First-principles data

At the r²SCAN+D3(BJ)-ATM level, Cs5 F4 Fr1 H2 (space group No. 12) (remark: doubtful: it includes the strain energy of another functional's geometry) shows an energy of mixing from Fr3HF2 and Cs3HF2 in the P-3m1 structure of 1.188 meV/atom.